First-principles data

- reaction Co(Me-amd)2* → Co(CH3NC(CH2)NCH3)(Me-amd)* + H* on Si-terminated CoSi2(111) precovered with 2.7 N(CH3)2 per nm², 1.49 nm² cell, Me-amd: N,N'-dimethylacetamidinate: rev-vdW-DF2 (remark: this method missed its lab check on clean surfaces' barriers; an adsorbed state may be short-lived) activation energy from the adsorbed reactant 0.74 eV
- the reaction H2* → 2 H* on Si-terminated TaSi2(10-12) precovered with 15.7 H per nm², 1.53 nm² cell: rev-vdW-DF2 (remark: this method missed its lab check on clean surfaces' barriers; the surface itself rearranges; the layer rearranges into a lower form than its reference; the layer has a lower arrangement that the search missed; counts from the reactant's rearranged layer; the search may have missed a lower arrangement of the layer; DFT didn't follow the whole path) activation energy from the adsorbed reactant 1.02 eV
- bare cubic TaN(100), distorted, C atom (bonded to 3 H and N; one of 4 alike) of intact adsorbed Zr(NEtMe)4, coverage 0.65 per nm²: RPBE ΔSCF on r²SCAN+rVV10 geometries (remark: not checked against measurements; the thin slab distorts; the surface is metastable, as it has a lower form; the slab is probably too thin, so it may be 0.4 eV off; the hole is probably overscreened in this small cell) core-level C 1s binding-energy shift (relative to C bonded to 3 H and N in gaseous Zr(NEtMe)4, a mean over 4 such atoms, after adding the adsorbate-free surface's work function) -1.20 eV
- fluorinated (-111) facet of m-ZrO2 carrying 18.0 F per square nanometre, ligand transfer F* + AlH(CH3)2 → H* + AlF(CH3)2, which hands H to a top Zr atom (originally bonded to 5 F and 3 O), 1.33 nm^2 surface supercell: ωB97M-V//r²SCAN+rVV10 (remark: not checked against measurements; the product has a lower form; the starting site has a lower form; the surface is metastable, as it has a lower form) energy of reaction between the separated reactants and the separated products 0.80 eV, energy of the desorbed gaseous product relative to its adsorbed state 1.93 eV
- amorphous indium gallium zinc oxide with an atomic ratio of In:Ga:Zn = 4:1:1, O atom (neighbours In at 2.12 Å (which has 6 O), In at 2.15 Å (4 O), In at 2.22 Å (6 O), In at 2.33 Å (5 O); 2.38 Å from the defect) at an O vacancy (charge 0; the missing O was bonded to 4 In; nearest metals In at 1.6 Å, In at 1.9 Å, In at 2.0 Å, In at 2.7 Å and In at 3.6 Å), smeared by 1 eV, energy axis anchored to the peak position measured for ZnO: r²SCAN with a full core hole (remark: not checked against measurements; a learned potential made the glass) cross section at the 1st of 4 maxima in the O K-edge NEXAFS spectrum 0.87 Mb, σ_peak (O K-edge, 2nd of 4 peaks) 0.70 Mb, peak absorption cross section σ_peak at the oxygen K edge (3rd peak out of 4) 1.04 Mb, O K-edge XAS peak cross-section (peak 4 of 4) 0.31 Mb
- dissociation of adsorbed CH2C(OH)CHCO into adsorbed CH2C(O)CHCO and H on Pt(111): r²SCAN+rVV10//rev-vdW-DF2 (remark: not checked against measurements) ΔE_rxn (species adsorbed separately) 0.01 eV
- interstitial C near the interface of nitrided SiO2 on 4H-SiC(11-20), 0.9 Å into the amorphous SiO2 from interface 2, bonded to 1 N at charge +2, bonded to 1 H + 1 O + 2 Si at charge -2: HSE06 (remark: one site in one model; this method missed its lab check) one third of the trace of the 17O hyperfine tensor A, atom with the most spin, charge state +1 -30.8 MHz
- (001) facet of monoclinic-phase HfO2, fluorinated to 7.6 bridging F per nm², B atom (bonded to 3 F, and to O of the surface) of intact adsorbed BF3, at a coverage of 0.95/nm²: PBEsol ΔSCF on r²SCAN+rVV10 geometries (remark: not checked against measurements; one of several forms of this termination; the surface is metastable, as it has a lower form) XPS chemical shift of B 1s vs. B bonded to 3 F in BF3(g) -2.69 eV